First-principles data

orthorhombic FeCr3 (space group Cmcm, #63) / DFT-PBEsol / enthalpy of formation 0.09 eV/atom
C5FeSe5 (space group C2/c) / rVV10 / enthalpy of formation 0.92 eV/atom